Task: estimate the RPBE result for silicon at a coherent Σ3 (111)[1-10] twin boundary in face-centered cubic iridium (1.3 solute atoms per nm²) (remark: the same calculation in r2SCAN missed its lab check).
Answer: segregation energy from its most stable site in bulk Ir (negative if bound) (most stable site) -0.12 eV